Computed values

Formula; System; Method; Remark; Result
W on Ga's site with added H near the interface of amorphous SiO2 on amorphous InGaZnO4; 6.1 Å into the amorphous InGaZnO4 from interface 1; HSE06; "one site in one model; one charge is only metastable; the glass itself may hold the carrier; the passivant doesn't stay bonded at the defect; includes a wider rearrangement of the stack; an unsure charge correction; this method missed its lab check"; Et − Ev (+3/+2), a-InGaZnO₄ 3.01 eV
an O vacancy with added H and F near the interface of amorphous Al2O3 on amorphous InGaZnO4; 0.7 Å into the amorphous InGaZnO4 from interface 2; HSE06; "one site in one model; a metastable level; this method missed its lab check"; Et − Ev (+1/0), a-InGaZnO₄ 1.23 eV